First-principles data

crystal, symmetry, case, theory, result
rhombohedral VTiO3, R3c, -, ωB97X, computed band gap 5.47 eV
monoclinic AgK2AsSeS3, Cm, -, HSE06 hybrid DFT, onset of strong absorption (10 per μm) 2.456 eV; reflectance at 589 nm 21.30 %; refractive index at 589 nm 2.714; extinction coefficient at 589 nm 0.009; refractive index at 193 nm 2.239; extinction coefficient at 193 nm 1.107
Au7In2Ga2, C2/m, at 15 GPa, SOGGA, density of states within about 0.4 eV of the Fermi level 0.277 states/eV per atom
tetragonal LaPbN, P4/nmm, -, SG4, density of states within about 0.2 eV of the Fermi level 0.715 states/eV per atom; elastic constant C11 37.35 GPa; elastic constant C12 59.10 GPa; elastic constant C13 27.83 GPa; elastic constant C33 37.34 GPa; elastic constant C44 6.75 GPa